Simulation summary

| Formula | System | Method | Breaking Mo-C bond distance at the TS [Å] | Magnitude of the TS imaginary frequency with the slab atoms held fixed [cm^-1] | Total net Bader charge of the adsorbed species in the TS geometry [e] | ZPE(TS) − ZPE(reactant state) [eV] |
|---|---|---|---|---|---|---|
| reaction Mo(PhEt)* → Mo* + PhEt* on Mo(110) | PhEt: ethylbenzene | rev-vdW-DF2 | 3.21 | 50 | -1.13 | -0.01 |